Calculated properties

r2SCAN predicts that CsSbO2 in C2/c has a density of 4.94 g/cm³, an energy above competing phases of -41 meV/atom and a cohesive energy of 3.86 eV/atom. r2SCAN gives potassium sodium phosphide (KNa2P) in Fm-3m a density of 2.09 g/cm³, an energy above competing phases of 26 meV/atom and a cohesive energy of 2.01 eV/atom. r2SCAN+rVV10 predicts that Mg3MnSe4 in P-4m2 has a density of 3.59 g/cm³, an energy above competing phases of 27 meV/atom and a cohesive energy of 3.78 eV/atom. r2SCAN predicts that RaOs2O6 in P63/mcm has a density of 8.21 g/cm³, an energy above competing phases of 21 meV/atom and a cohesive energy of 5.50 eV/atom. r2SCAN+rVV10 predicts that KAuS2 in P4/mbm has a density of 5.19 g/cm³ and a cohesive energy of 3.41 eV/atom. r2SCAN gives niobium nickel germanide (NbNiGe) in Pnma a density of 8.78 g/cm³, an energy above competing phases of -99 meV/atom, a cohesive energy of 5.52 eV/atom and a states at Fermi level of 0.55 per eV per atom. r2SCAN+rVV10 predicts that potassium thallium gallium fluoride (KTl2GaF6) in C2/m has a density of 6.34 g/cm³, an energy above competing phases of -7 meV/atom and a cohesive energy of 4.03 eV/atom. r2SCAN+rVV10 predicts that Rb2(OH)2·H2O in Pm has a density of 3.05 g/cm³, an energy above competing phases of 35 meV/atom and a cohesive energy of 3.51 eV/atom. r2SCAN predicts that LiYTe2 in P3m1 has a density of 4.60 g/cm³, an energy above competing phases of 16 meV/atom and a cohesive energy of 4.08 eV/atom. PBEsol gives cesium tantalum sulfide (CsTaS3) in P212121 a density of 5.01 g/cm³. r2SCAN gives C2N4S2 in C2/m a density of 1.83 g/cm³, an energy above competing phases of 385 meV/atom and a cohesive energy of 4.66 eV/atom. r2SCAN gives Si2B2O7 in C2 (ISPIN = 1) a density of 2.57 g/cm³ and a cohesive energy of 6.57 eV/atom. PBE gives PbF3 in R-3 a density of 4.87 g/cm³, an energy above competing phases of -56 meV/atom and a cohesive energy of 3.72 eV/atom. r2SCAN gives CuSn3S6 in P-3m1 a density of 4.44 g/cm³, an energy above competing phases of 58 meV/atom, a cohesive energy of 3.56 eV/atom and a states at Fermi level of 0.12 per eV per atom. r2SCAN+U gives LiNiO2 (lithium nickel oxide) in C2/m a density of 4.94 g/cm³, an energy above competing phases of 37 meV/atom and a states at Fermi level of 0.08 per eV per atom. Experimentally, LiNiO2 (layered, R-3m) has a density of 4.7 g/cm³. r2SCAN gives tridymite-type aluminium phosphate in P63mc a density of 1.93 g/cm³, an energy above competing phases of 24 meV/atom and a cohesive energy of 5.89 eV/atom. As measured, AlPO4 (berlinite, P3121) has a density of 2.56 g/cm³. r2SCAN predicts that Li4TeO4 in C2/m has a density of 3.43 g/cm³, an energy above competing phases of 255 meV/atom and a cohesive energy of 3.85 eV/atom. r2SCAN+U gives potassium zinc chromium fluoride (K2ZnCrF6) in P4/mmm a density of 3.70 g/cm³ and an energy above competing phases of 51 meV/atom. PBE gives Cu3AgSiS4 in P-43m a density of 4.70 g/cm³, an energy above competing phases of 164 meV/atom, a cohesive energy of 3.53 eV/atom and a states at Fermi level of 0.08 per eV per atom. PBE gives potassium copper chromium selenide (KCuCrSe3) in Cmcm a density of 4.69 g/cm³, an energy above competing phases of 29 meV/atom, a cohesive energy of 3.33 eV/atom and a states at Fermi level of 0.51 per eV per atom. PBE predicts that thallium calcium iodide (TlCaI3) in R3c has a density of 4.62 g/cm³, an energy above competing phases of 30 meV/atom and a cohesive energy of 2.80 eV/atom. r2SCAN+U gives RbCoO2 in I-42d a density of 4.37 g/cm³ and an energy above competing phases of 20 meV/atom. Measurements on RbCoO2 (orthorhombic, Pbca) find a density of 4.46 g/cm³ (powder, directly measured, not X-ray density). PBE gives LiEuH3 in Pm-3m a density of 5.24 g/cm³, an energy above competing phases of -7 meV/atom, a cohesive energy of 2.59 eV/atom and a states at Fermi level of 0.09 per eV per atom. r2SCAN+rVV10 gives GdCu2BSe4 in P3121 a density of 6.43 g/cm³, an energy above competing phases of 77 meV/atom and a cohesive energy of 4.45 eV/atom. r2SCAN gives EuCl3 (europium(III) chloride) in P63/m a density of 4.25 g/cm³ and a cohesive energy of 3.79 eV/atom. In the lab, EuCl3 (P63/m) shows a density of 4.5 g/cm³ (hexagonal, 298 K). r2SCAN predicts that K2MnB2O6 in R-3m has a density of 3.33 g/cm³, an energy above competing phases of 71 meV/atom and a cohesive energy of 5.41 eV/atom. r2SCAN gives Zr2Ir3PtCu2 intermetallic in Cmmm a density of 14.80 g/cm³, an energy above competing phases of 14 meV/atom, a cohesive energy of 6.47 eV/atom and a states at Fermi level of 0.32 per eV per atom. r2SCAN+U+rVV10 predicts that MnW4I14 in Cm has a density of 5.98 g/cm³ and an energy above competing phases of 93 meV/atom. r2SCAN predicts that TaNi6In intermetallic in P4/mmm has a density of 10.97 g/cm³, an energy above competing phases of -13 meV/atom, a cohesive energy of 5.02 eV/atom and a states at Fermi level of 0.13 per eV per atom. PBE predicts that V (vanadium) in Im-3m has a density of 6.29 g/cm³, an energy above competing phases of 0 meV/atom, a cohesive energy of 5.38 eV/atom and a states at Fermi level of 1.80 per eV per atom. Measurements on it find a density of 6.1 g/cm³ (bcc) and a cohesive energy of 5.33 eV per atom (sublimation energy). r2SCAN+rVV10 predicts that lead thorium telluride (Pb2ThTe4) in I-42d (ISPIN = 1) has a density of 8.48 g/cm³ and a cohesive energy of 4.05 eV/atom. r2SCAN predicts that cesium magnesium vanadium fluoride (Cs2MgVF6) in Fm-3m has a density of 5.00 g/cm³, an energy above competing phases of 26 meV/atom and a cohesive energy of 4.56 eV/atom.